{"formula": "LiCuGa2Se3S", "sg": "Cm", "xc": "TM", "remark": "doubtful: it includes the strain energy of another functional's geometry", "energy of mixing ΔE_mix (reference states: LiCuGa2Se4 and LiCuGa2S4, both in space group I-42m) [meV atom⁻¹]": 2.376}